Simulation summary

Q: What does r²SCAN give for CuHfGe [Pnma]?
A: The dip position in the reflection spectrum is 680 nm and the reflectivity at the dip wavelength is 47 %.

Q: What does r²SCAN give for AlZn₂Ni₅B₂ [P4/mbm]?
A: The perceptual lightness L* is 78, the a* value is -3, the CIE 1976 b* coordinate is 10 and the CIELAB chroma C* is 10.

Task: estimate the r2SCAN+U result for Rb2CoPdCl6 [R-3m].
Answer: effective valence band density of states (300 K) 2.5e+20 cm^-3, energy separation to the next valence band of the same spin 0.00 eV and absolute energy difference between the majority- and minority-spin VBMs 0.43 eV

Q: What does r²SCAN give for HfMnBa₂Se₅ [Cmc2₁]?
A: The AFM–PM transition temperature T_N is 26 K, the magnetic transition temperature from mean-field theory (MFT) is 152 K, the θ_CW is -152 K, the magnon energy bandwidth is 16 meV, the maximum magnon velocity is 10 km s⁻¹ and the minimum spin-wave velocity is 0.56 km s⁻¹.

Task: estimate the HSE06 result for W₂EuKO₈ [C2/c].
Answer: theoretical band-gap energy 3.48 eV

Q: What does r²SCAN give for In₂IrLi [Fm3̄m]?
A: The bulk elastic modulus is 118 GPa.

Q: What does r²SCAN give for Cu₁₀MgSr [Pmmm]?
A: The volume per atom is 14.6 Å^3/atom.

Task: estimate the r²SCAN result for Zn₃Co₃Mn₂ [Pmmm].
Answer: ε_2^inter(0.5 eV) 52, ε_2^inter(0.75 eV) 33, ε_2^inter(1 eV) 30, ε_2^inter(1.25 eV) 27, ε_2^inter(1.5 eV) 28 and ε_2^inter(2 eV) 21

Q: What does r²SCAN give for ReHfSi [P6̄2m]?
A: The spectral reflectance R(λ) at 450 nm is 55 %, the spectral reflectance R(λ) at 550 nm is 53 %, the spectral reflectance R(λ) at 633 nm is 49 % and the spectral reflectance R(λ) at 650 nm is 48 %.

Q: What does r²SCAN give for AuV₄GeC₂ [P6̄m2]?
A: The DOS(E_F) (with SOC) is 0.63 per eV per atom.

Task: estimate the r2SCAN+rVV10 result for Pu₂BiTl₃Se₆ [C2/m].
Answer: m_e* (DOS) 7.7 m0, effective conduction band density of states (300 K) 5.3e+20 cm^-3, energy distance to the next-lowest conduction band with the same spin orientation 0.02 eV, hole effective mass m_h* 6.3 m0, density-of-states mass m_d* for holes 4.3 m0 and effective valence band density of states (300 K) 2.2e+20 cm^-3

Q: What does r2SCAN+U give for VSc₂CaO₆ [P1]?
A: The effective valence band density of states (300 K) is 4.5e+20 cm^-3, the energy separation to the next valence band of the same spin is 1.43 eV and the absolute energy difference between the majority- and minority-spin VBMs is 1.46 eV.

Q: What does r²SCAN give for V₂ZrSrO₈ [P3̄m1]?
A: The theoretical band-gap energy is 3.44 eV.

Task: estimate the r2SCAN+rVV10 result for C₇H₈BrNO [P1̄].
Answer: average QTAIM atomic volume of C 9.7 Å^3, average QTAIM atomic volume of H 6.0 Å^3, average QTAIM atomic volume of O 16.3 Å^3, average QTAIM atomic volume of N 13.8 Å^3 and average QTAIM atomic volume of Br 35.7 Å^3

Q: What does r2SCAN+rVV10 give for C4H4CdN4O6 [P21/c]?
A: The nitrogen 2p occupation number per atom is 2.7, the centroid of the occupied N 2p PDOS (E_VBM = 0) is -5.91 eV, the hydrogen 1s occupation number per atom is 0.7 and the centroid of the occupied H 1s PDOS (E_VBM = 0) is -6.16 eV.

Task: estimate the r2SCAN shifted to the HSE06 gap + SOC result for Y₂FrF₇ [Cmmm].
Answer: real part of the refractive index for E ∥ a at 589 nm 1.51, refractive index n_b at 589 nm 1.51 and index of refraction along c at a wavelength of 589 nm 1.50

Task: estimate the r²SCAN result for Sc5Ag [P4/mmm].
Answer: electronic density of states at the Fermi level N(E_F) 0.87 per eV per atom

Q: What does r²SCAN give for CuAcOS [P4/nmm]?
A: The energy separation ΔE to the next valence band is 0.00 eV.

Q: What does r²SCAN give for KFr₃Te₂ [P4̄m2]?
A: The r2SCAN E_g w/o SOC is 1.73 eV.

Task: estimate the r2SCAN+rVV10 result for K3AgSn3Se8 [P4/nbm].
Answer: electric field gradient V_zz at Ag -0.87 ×10²¹ V/m² and EFG asymmetry parameter η at the Ag site 0.00

Task: estimate the r²SCAN result for Cu₅Y₆ [Immm].
Answer: distance between the nearest yttrium and copper atoms 2.93 Å

Task: estimate the r²SCAN result for Mn₁₇Y₂C₂ [P1].
Answer: volume per atom 14.6 Å^3/atom

Q: What does r²SCAN give for Mn₆SrGe₆ [Cmmm]?
A: The Fermi-level DOS projected onto Sr 4d orbitals (per eV per Sr atom) is 0.28, the Fermi-level DOS projected onto Mn 3d orbitals (per eV per Mn atom) is 0.68, the Fermi-level DOS projected onto Ge 4s orbitals (per eV per Ge atom) is 0.028 and the Fermi-level DOS projected onto Ge 4p orbitals (per eV per Ge atom) is 0.30.

Task: estimate the r²SCAN result for ZnZr₃C [Cmmm].
Answer: electronic density of states at the Fermi level N(E_F) 0.54 per eV per atom

Q: What does r²SCAN give for lithium magnesium germanate [Pmn2₁]?
A: The m_e* along a is 0.43 m0, the electron effective mass along c is 0.46 m0 and the conduction-band effective mass along b is 0.48 m0.

Q: What does r²SCAN give for Ba2Pt6CuSi [R-3m]?
A: The 11 component of the elastic stiffness tensor in Voigt notation is 190 GPa, the 12 component of the elastic stiffness tensor in Voigt notation is 93.1 GPa, the 13 component of the elastic stiffness tensor in Voigt notation is 92.2 GPa, the 33 component of the elastic stiffness tensor in Voigt notation is 167 GPa, the 44 component of the elastic stiffness tensor in Voigt notation is 25.4 GPa and the 14 component of the elastic stiffness tensor in Voigt notation is -4.9 GPa.

Q: What does r²SCAN give for Al₄Pr₃Si₆ [P3̄m1]?
A: The dip position in the reflection spectrum is 530 nm and the reflectivity at the dip wavelength is 46 %.

Q: What does r²SCAN give for SnPtNd [P6̄2m]?
A: The avg. Bader charge (Nd) is 1.57 e, the avg. Bader charge (Pt) is -1.60 e and the avg. Bader charge (Sn) is 0.03 e.

Q: What does r²SCAN give for AlCo₄Se₈ [F4̄3m]?
A: The avg. Bader charge (Co) is 0.59 e, the avg. Bader charge (Al) is 2.18 e and the avg. Bader charge (Se) is -0.57 e.

Task: estimate the r²SCAN result for Ir₂Y₃Si₂ [Cmcm].
Answer: electric field gradient V_zz at Si -2.62 ×10²¹ V/m² and EFG asymmetry parameter η at the Si site 0.48

Task: estimate the r²SCAN result for Sn₃In [I4/mmm].
Answer: volume per atom 27.1 Å^3/atom

Task: estimate the r²SCAN result for Ni₁₂CaP₆ [R3̄m].
Answer: plasma frequency 2.17 eV, rms Fermi velocity ⟨v_F²⟩^(1/2) 1.89 ×10⁵ m/s, λ × ρ_0 22.7 ×10⁻¹⁶ Ω m², minimum plasma energy ħω_p 2.16 eV, maximum Drude plasma frequency 2.20 eV and resistivity–mean free path product along the best axis 22.2 ×10⁻¹⁶ Ω m²